DFT results

[r²SCAN] Sc3AgN (100) [I4/mcm, No. 140]: work function = 2.81 eV
[r2SCAN+rVV10] wurtzite CdSe: calculated band gap = 1.09 eV; vs expt.: band gap 1.8 eV (hexagonal)
[r²SCAN] BaCu3Al2 [Cmmm, No. 65]: shear modulus = 31 GPa, Young's modulus = 81 GPa
[r2SCAN+rVV10] Ga3AsTeSe2 (010) [Cm, No. 8]: surface energy = 0.75 J/m²